Computed values

We ran scalar-relativistic PBE0 on an isolated pair of neutral C and Rb atoms (lowest electronic state found, relative to the separate atoms) (remark: not checked against measurements) and found that its interaction energy (0.4 Å apart) is 933.8 eV, its interaction energy (0.45 Å apart) is 676.7 eV, its interaction energy (0.5 Å apart) is 503.1 eV, its interaction energy (0.6 Å apart) is 297.4 eV, its interaction energy (0.7 Å apart) is 185.5 eV and its interaction energy (0.8 Å apart) is 116.1 eV.
We ran scalar-relativistic MP2 on a pair of neutral S and Mo atoms in vacuum (lowest electronic state found, relative to the separated-atom limit) (remark: not checked against measurements) and found that its interaction energy (1.2 Å apart) is 43.22 eV, its interaction energy (1.3 Å apart) is 26.35 eV, its interaction energy (1.4 Å apart) is 15.14 eV, its interaction energy (1.5 Å apart) is 7.557 eV, its interaction energy (1.6 Å apart) is 2.743 eV and its interaction energy (2 Å apart) is -3.290 eV.
We ran scalar-relativistic MP2 on a pair of neutral Kr and Ru atoms in vacuum (lowest electronic state found, relative to the separated-atom limit) (remark: not checked against measurements) and found that its interaction energy (1 Å apart) is 188.5 eV, its interaction energy (1.1 Å apart) is 119.4 eV, its interaction energy (1.2 Å apart) is 76.05 eV, its interaction energy (1.3 Å apart) is 49.09 eV, its interaction energy (1.4 Å apart) is 31.98 eV and its interaction energy (1.5 Å apart) is 20.94 eV.
We ran scalar-relativistic MP2 on an isolated pair of neutral Al and Cu atoms (lowest electronic state found, relative to the separate atoms) (remark: not checked against measurements) and found that its interaction energy (1.8 Å apart) is -0.807 eV and its interaction energy (2 Å apart) is -2.000 eV.
We ran scalar-relativistic Hartree-Fock on a pair of neutral He and B atoms in vacuum (lowest electronic state found, relative to the separated-atom limit) (remark: not checked against measurements) and found that its interaction energy (2 Å apart) is 0.346 eV, its interaction energy (2.2 Å apart) is 0.192 eV, its interaction energy (2.4 Å apart) is 0.104 eV and its interaction energy (2.6 Å apart) is 0.056 eV.
We ran scalar-relativistic Hartree-Fock on a pair of neutral H and Ti atoms in vacuum (lowest electronic state found, relative to the separated-atom limit) (remark: not checked against measurements) and found that its interaction energy (0.6 Å apart) is 40.12 eV, its interaction energy (0.7 Å apart) is 24.50 eV, its interaction energy (0.8 Å apart) is 15.68 eV, its interaction energy (0.9 Å apart) is 10.29 eV, its interaction energy (1 Å apart) is 6.717 eV and its interaction energy (1.1 Å apart) is 4.176 eV.
When a pair of neutral Se and Ta atoms in vacuum (lowest electronic state found, relative to the separated-atom limit) is calculated with scalar-relativistic PBE0 (remark: not checked against measurements; lacks spin-orbit coupling, which matters here), the interaction energy (1.6 Å apart) is 9.582 eV, the interaction energy (1.8 Å apart) is -0.058 eV and the interaction energy (2 Å apart) is -3.848 eV.
We ran scalar-relativistic ωB97M-V on an isolated pair of neutral Na and Sn atoms (lowest electronic state found, relative to the separate atoms) (remark: not checked against measurements) and found that its interaction energy (0.6 Å apart) is 608.2 eV, its interaction energy (0.7 Å apart) is 372.8 eV, its interaction energy (0.8 Å apart) is 240.7 eV, its interaction energy (0.9 Å apart) is 154.9 eV, its interaction energy (1 Å apart) is 97.74 eV and its interaction energy (1.1 Å apart) is 62.33 eV.
When a pair of neutral Ar and Se atoms in vacuum (lowest electronic state found, relative to the separated-atom limit) is calculated with scalar-relativistic Hartree-Fock (remark: not checked against measurements), the interaction energy (1.1 Å apart) is 79.63 eV, the interaction energy (1.2 Å apart) is 52.88 eV, the interaction energy (1.3 Å apart) is 35.16 eV, the interaction energy (1.4 Å apart) is 23.56 eV, the interaction energy (1.5 Å apart) is 15.99 eV and the interaction energy (1.6 Å apart) is 11.07 eV.
When a pair of neutral Nb and Pt atoms in vacuum (lowest electronic state found, relative to the separated-atom limit) is calculated with scalar-relativistic PBE0 (remark: not checked against measurements; lacks spin-orbit coupling, which matters here), the interaction energy (1.8 Å apart) is -0.353 eV and the interaction energy (2 Å apart) is -3.468 eV.
When a pair of neutral Mn and Bi atoms in vacuum (lowest electronic state found, relative to the separated-atom limit) is calculated with scalar-relativistic PBE0 (remark: not checked against measurements; lacks spin-orbit coupling, which matters here), the interaction energy (1.6 Å apart) is 16.68 eV, the interaction energy (1.8 Å apart) is 6.760 eV, the interaction energy (2 Å apart) is 2.063 eV, the interaction energy (2.2 Å apart) is 0.037 eV and the interaction energy (2.4 Å apart) is -0.706 eV.
When an isolated pair of neutral Al and Ba atoms (lowest electronic state found, relative to the separate atoms) is calculated with scalar-relativistic PBE0 (remark: not checked against measurements), the interaction energy (2 Å apart) is 3.933 eV, the interaction energy (2.2 Å apart) is 1.658 eV, the interaction energy (2.4 Å apart) is 0.346 eV and the interaction energy (2.6 Å apart) is -0.504 eV.
We ran scalar-relativistic PBE0 on a pair of neutral Nb and Ag atoms in vacuum (lowest electronic state found, relative to the separated-atom limit) (remark: not checked against measurements) and found that its interaction energy (0.7 Å apart) is 944.5 eV, its interaction energy (0.8 Å apart) is 554.9 eV, its interaction energy (0.9 Å apart) is 330.4 eV, its interaction energy (1 Å apart) is 202.6 eV, its interaction energy (1.1 Å apart) is 127.5 eV and its interaction energy (1.2 Å apart) is 81.71 eV.
When an isolated pair of neutral Kr and Au atoms (lowest electronic state found, relative to the separate atoms) is calculated with scalar-relativistic Hartree-Fock (remark: not checked against measurements), the interaction energy (0.8 Å apart) is 632.2 eV, the interaction energy (0.9 Å apart) is 390.1 eV, the interaction energy (1 Å apart) is 243.4 eV, the interaction energy (1.1 Å apart) is 154.5 eV, the interaction energy (1.2 Å apart) is 99.99 eV and the interaction energy (1.3 Å apart) is 65.69 eV.
When a pair of neutral Hf and Os atoms in vacuum (lowest electronic state found, relative to the separated-atom limit) is calculated with scalar-relativistic LDA (remark: not checked against measurements; lacks spin-orbit coupling, which matters here), the interaction energy (1.1 Å apart) is 152.3 eV, the interaction energy (1.2 Å apart) is 88.53 eV, the interaction energy (1.3 Å apart) is 49.70 eV, the interaction energy (1.4 Å apart) is 25.86 eV, the interaction energy (1.5 Å apart) is 11.28 eV and the interaction energy (1.6 Å apart) is 2.489 eV.
When an isolated pair of neutral Ag and I atoms (lowest electronic state found, relative to the separate atoms) is calculated with scalar-relativistic Hartree-Fock (remark: not checked against measurements), the interaction energy (2.4 Å apart) is -1.459 eV.
When a pair of neutral Be and Fe atoms in vacuum (lowest electronic state found, relative to the separated-atom limit) is calculated with scalar-relativistic PBE0 (remark: not checked against measurements), the interaction energy (0.1 Å apart) is 7557.3 eV, the interaction energy (0.125 Å apart) is 5293.7 eV, the interaction energy (0.15 Å apart) is 3886.7 eV, the interaction energy (0.2 Å apart) is 2261.1 eV, the interaction energy (0.25 Å apart) is 1398.4 eV and the interaction energy (0.3 Å apart) is 908.6 eV.
We ran scalar-relativistic ωB97M-V on a pair of neutral Hg and Tl atoms in vacuum (lowest electronic state found, relative to the separated-atom limit) (remark: not checked against measurements; lacks spin-orbit coupling, which matters here) and found that its interaction energy (1.2 Å apart) is 173.6 eV, its interaction energy (1.3 Å apart) is 115.3 eV, its interaction energy (1.4 Å apart) is 76.23 eV, its interaction energy (1.5 Å apart) is 50.71 eV, its interaction energy (1.6 Å apart) is 33.38 eV and its interaction energy (1.8 Å apart) is 14.40 eV.
We ran scalar-relativistic CCSD(T) on a pair of neutral Na and P atoms in vacuum (lowest electronic state found, relative to the separated-atom limit) (remark: not checked against measurements) and found that its interaction energy (0.8 Å apart) is 96.85 eV, its interaction energy (0.9 Å apart) is 61.00 eV, its interaction energy (1 Å apart) is 40.14 eV, its interaction energy (1.1 Å apart) is 27.45 eV, its interaction energy (1.2 Å apart) is 19.39 eV and its interaction energy (1.3 Å apart) is 14.02 eV.
We ran scalar-relativistic r²SCAN on a pair of neutral Na and Pd atoms in vacuum (lowest electronic state found, relative to the separated-atom limit) (remark: not checked against measurements) and found that its interaction energy (1.8 Å apart) is 1.399 eV, its interaction energy (2 Å apart) is -0.191 eV and its interaction energy (2.2 Å apart) is -0.948 eV.
We ran scalar-relativistic r²SCAN on a pair of neutral Hf and W atoms in vacuum (lowest electronic state found, relative to the separated-atom limit) (remark: not checked against measurements) and found that its interaction energy (0.9 Å apart) is 434.8 eV and its interaction energy (1 Å apart) is 255.4 eV.
When a pair of neutral N and Mo atoms in vacuum (lowest electronic state found, relative to the separated-atom limit) is calculated with scalar-relativistic Hartree-Fock (remark: not checked against measurements), the interaction energy (0.15 Å apart) is 9692.1 eV, the interaction energy (0.2 Å apart) is 5710.6 eV, the interaction energy (0.25 Å apart) is 3635.3 eV, the interaction energy (0.3 Å apart) is 2389.4 eV, the interaction energy (0.35 Å apart) is 1624.8 eV and the interaction energy (0.4 Å apart) is 1143.1 eV.
We ran scalar-relativistic Hartree-Fock on a pair of neutral Tc and Lu atoms in vacuum (lowest electronic state found, relative to the separated-atom limit) (remark: not checked against measurements) and found that its interaction energy (0.8 Å apart) is 593.9 eV, its interaction energy (0.9 Å apart) is 351.8 eV, its interaction energy (1 Å apart) is 211.4 eV, its interaction energy (1.1 Å apart) is 129.5 eV, its interaction energy (1.2 Å apart) is 80.71 eV and its interaction energy (1.3 Å apart) is 50.90 eV.
When a pair of neutral Sn and Pt atoms in vacuum (lowest electronic state found, relative to the separated-atom limit) is calculated with scalar-relativistic Hartree-Fock (remark: not checked against measurements; lacks spin-orbit coupling, which matters here), the interaction energy (1.8 Å apart) is 7.808 eV, the interaction energy (2 Å apart) is 1.771 eV and the interaction energy (2.2 Å apart) is -0.329 eV.
When a pair of neutral S and Sb atoms in vacuum (lowest electronic state found, relative to the separated-atom limit) is calculated with scalar-relativistic LDA (remark: not checked against measurements), the interaction energy (0.25 Å apart) is 8576.3 eV, the interaction energy (0.3 Å apart) is 5723.8 eV, the interaction energy (0.35 Å apart) is 3923.5 eV, the interaction energy (0.4 Å apart) is 2751.2 eV, the interaction energy (0.45 Å apart) is 1990.8 eV and the interaction energy (0.5 Å apart) is 1482.6 eV.
We ran scalar-relativistic CCSD(T) on a pair of neutral Kr and Rh atoms in vacuum (lowest electronic state found, relative to the separated-atom limit) (remark: not checked against measurements) and found that its interaction energy (1.1 Å apart) is 118.0 eV, its interaction energy (1.2 Å apart) is 75.07 eV, its interaction energy (1.3 Å apart) is 48.28 eV, its interaction energy (1.4 Å apart) is 31.27 eV, its interaction energy (1.5 Å apart) is 20.28 eV and its interaction energy (1.6 Å apart) is 13.10 eV.
We ran scalar-relativistic PBE0 on a pair of neutral Cr and Ni atoms in vacuum (lowest electronic state found, relative to the separated-atom limit) (remark: not checked against measurements) and found that its interaction energy (0.6 Å apart) is 570.5 eV, its interaction energy (0.7 Å apart) is 312.3 eV, its interaction energy (0.8 Å apart) is 181.1 eV, its interaction energy (0.9 Å apart) is 108.0 eV, its interaction energy (1 Å apart) is 64.19 eV and its interaction energy (1.1 Å apart) is 38.21 eV.
We ran scalar-relativistic LDA on a pair of neutral Be and Ne atoms in vacuum (lowest electronic state found, relative to the separated-atom limit) (remark: not checked against measurements) and found that its interaction energy (1.2 Å apart) is 3.299 eV, its interaction energy (1.3 Å apart) is 2.246 eV, its interaction energy (1.4 Å apart) is 1.628 eV, its interaction energy (1.5 Å apart) is 1.240 eV, its interaction energy (1.6 Å apart) is 0.972 eV and its interaction energy (1.8 Å apart) is 0.606 eV.
When an isolated pair of neutral F and Tl atoms (lowest electronic state found, relative to the separate atoms) is calculated with scalar-relativistic ωB97M-V (remark: not checked against measurements; lacks spin-orbit coupling, which matters here), the interaction energy (1.5 Å apart) is 2.737 eV, the interaction energy (1.6 Å apart) is -0.777 eV and the interaction energy (1.8 Å apart) is -4.136 eV.
When a pair of neutral Sc and Xe atoms in vacuum (lowest electronic state found, relative to the separated-atom limit) is calculated with scalar-relativistic MP2 (remark: not checked against measurements), the interaction energy (2.6 Å apart) is 0.965 eV, the interaction energy (2.8 Å apart) is 0.566 eV, the interaction energy (3 Å apart) is 0.345 eV, the interaction energy (3.25 Å apart) is 0.185 eV, the interaction energy (3.5 Å apart) is 0.088 eV and the interaction energy (3.75 Å apart) is 0.029 eV.
We ran scalar-relativistic CCSD(T) on a pair of neutral Ne and Cl atoms in vacuum (lowest electronic state found, relative to the separated-atom limit) (remark: not checked against measurements) and found that its interaction energy (0.45 Å apart) is 624.3 eV, its interaction energy (0.5 Å apart) is 480.4 eV, its interaction energy (0.6 Å apart) is 271.4 eV, its interaction energy (0.7 Å apart) is 155.0 eV, its interaction energy (0.8 Å apart) is 92.03 eV and its interaction energy (0.9 Å apart) is 57.08 eV.
When an isolated pair of neutral Na and Xe atoms (lowest electronic state found, relative to the separate atoms) is calculated with scalar-relativistic r²SCAN (remark: not checked against measurements), the interaction energy (0.2 Å apart) is 10457.8 eV, the interaction energy (0.25 Å apart) is 6451.8 eV, the interaction energy (0.3 Å apart) is 4294.5 eV, the interaction energy (0.4 Å apart) is 2127.8 eV, the interaction energy (0.45 Å apart) is 1540.5 eV and the interaction energy (0.5 Å apart) is 1143.2 eV.